DFT results

Crystal	System	Functional	Remark	Result
Ge on Hf's site near the interface of amorphous HfO2 on amorphous SiO2	0.1 Å into the amorphous HfO2 from interface 2, at a site bonded to 7 O	TASK	one site in one model; the glass itself may hold the carrier; includes a wider rearrangement of the stack; involves a charge at which the stack's own anions bond to each other; the same calculation in HSE06 missed its lab check	ε(+2/0) − E_VBM, a-HfO2 0.05 eV
interstitial O near the interface of amorphous HfO2 on amorphous Al2O3	1.5 Å into the amorphous Al2O3 from interface 1, bonded to 2 O at charge +2, bonded to 2 Al + 1 Hf at charge -2	TASK	one site in one model; one charge is only metastable; the same calculation in HSE06 missed its lab check	ε(+2/+1) − E_VBM, a-HfO2 -1.02 eV